{"compound": "Ba4YSbO8", "space_group": "Cmmm", "method": "PBE0", "computed bandgap [eV]": 5.44}
{"compound": "BaGd2S3", "space_group": "C2/m", "method": "PET-OMat-S (machine-learned potential)", "heat of formation [eV/atom]": -2.05}